| Formula | Symmetry | Functional | Result |
|---|---|---|---|
| Mo₃Nb₂Ta | Cmmm | DFT (r2SCAN) | a 3.216 Å; lattice parameter b 4.636 Å; c 13.42 Å; crystal density 10.87 g/cc; mean nearest-neighbour (NN) spacing 2.752 Å |
| TiSe₃ (titanium triselenide) | Cmcm | GFN1-xTB (tight binding) | atomic volume 19 Å3/atom |